Calculated properties

r2SCAN+rVV10 run on clean GaAs(001)-c(4×4)β, neutral Se atom on As's site, 1.28 nm² cell (remark: this method missed its lab check; may include the trapping of the dopant's carrier; the dopant has lost some of that site's bonds) finished: segregation energy from the eighth atomic layer to the second atomic layer (a fourfold site next to two anions) (negative if favourable) = -0.29 eV, segregation energy from the eighth atomic layer to the second atomic layer (a threefold site next to one anion) (negative if favourable) = -0.86 eV